Calculated properties

According to PBEsol, MoV2CrN4 in P-3m1, no. 164 (P-3m1 chemical order, 18% hetero-pairs) has a density of states within about 0.4 eV of the Fermi level of 0.384 states/eV per atom and an energy relative to the P3m1 order with 9% unlike pairs of -36.64 meV/atom.

According to BEEF-vdW, CoPtFeMn in Imm2, no. 44 has a density of states within about 0.4 eV of the Fermi level of 1.265 states/eV per atom and a largest spin moment on one atom of 2.724 μB.

According to SOGGA, Au3Mo4O12 in Im-3, no. 204 ((001)-plane biaxial strain: -1%) has a density of states within about 0.4 eV of the Fermi level of 0.301 states/eV per atom.

At the PBEsol level, CrBaF6 in R-3m, no. 166 (ferromagnetic order) shows a density of states within about 0.4 eV of the Fermi level of 0.507 states/eV per atom, a spin polarisation near the Fermi level of 100 % and a largest spin moment on one atom of 1.902 μB.

At the r2SCAN level, Ni3PdTi2HfP4 in Pm, no. 6 shows a density of states within about 0.4 eV of the Fermi level of 0.338 states/eV per atom.

At the rVV10 level, C7H6N2S8 in C2, no. 5 (remark: doubtful: a missing or small moment may come from starting with too little spin, or none) shows a density of states within about 0.4 eV of the Fermi level of 0.124 states/eV per atom.

According to r2SCAN, NiScNS in P4/mmm, no. 123 (remark: doubtful: a missing or small moment may come from starting with too little spin, or none) has a density of states within about 0.4 eV of the Fermi level of 0.409 states/eV per atom.

According to r2SCAN, Sn8Au2Pd3Ag in Pm, no. 6 has a density of states within about 0.4 eV of the Fermi level of 0.349 states/eV per atom.

At the r2SCAN level, Sn3PdP4 in Fmm2, no. 42 shows a density of states within about 0.4 eV of the Fermi level of 0.110 states/eV per atom.

According to TM, Nb4SiC3 in P63/mmc, no. 194 has a density of states within about 0.4 eV of the Fermi level of 0.439 states/eV per atom.

At the PBEsol level, Sn2CuPd9 in P4/mmm, no. 123 (+2% [110] uniaxial strain, lateral dimensions fixed) shows a density of states within about 0.4 eV of the Fermi level of 0.812 states/eV per atom, an energy relative to the unstrained cell of 4.380 meV/atom and a uniaxial stress, positive in tension of 4.631 GPa.

At the rev-vdW-DF2 level, V2Ti2SSe7 in P3m1, no. 156 shows a density of states within about 0.4 eV of the Fermi level of 0.485 states/eV per atom, a spin polarisation near the Fermi level of -15.39 % and a largest spin moment on one atom of 0.913 μB.

At the r2SCAN level, Nb10Ta in C2/m, no. 12 (at a pressure of 5 GPa) shows a density of states within about 0.4 eV of the Fermi level of 1.330 states/eV per atom.

At the PBEsol level, σ-AlTa2 ((110)-plane biaxial strain: +3.6%) shows a density of states within about 0.4 eV of the Fermi level of 0.656 states/eV per atom, an energy relative to the unstrained cell of 43.27 meV/atom and a mean in-plane stress, positive in tension of 10.76 GPa.

At the rMS-RPBEl level, Pt4Se in P-421c, no. 114 shows a density of states within about 0.4 eV of the Fermi level of 0.599 states/eV per atom.

At the LDA level, Fe4WMoTi6 in I4/mmm, no. 139 shows a density of states within about 0.4 eV of the Fermi level of 0.754 states/eV per atom.